Simulation summary

Calculations on a surface Cu atom (bonded to 9 Cu, and to O of the adsorbate; level with the adsorbate-free surface's top heavy atom; one of 3 alike) beside intact adsorbed OH on bare Cu(111) (coverage 1.14 per nm²) with PBEsol ΔSCF on r2SCAN+rVV10 geometries yield a core-level Cu 2p3/2 binding energy (from the Fermi level, calibrated to one measured line) of 932.40 eV and a core-level Cu 2p3/2 binding-energy shift (relative to the substrate's own line) of -0.41 eV.